α-cristobalite SiO2(101) at a single-silanol coverage of 4.9 groups/nm², etch step (*O)3SiF + HF(g) + iPrOH(g) → (*O)2SiF2 + *OH + CH3(CH(CH3)(OH))(g) (HF breaking the Si-O back bond, with iPrOH as the proton's relay), lateral cell size: 1.63 nm²
functional: r2SCAN+rVV10
remark: so low a frequency is only rough
lower bound on the magnitude of the TS imaginary frequency: 83 cm⁻¹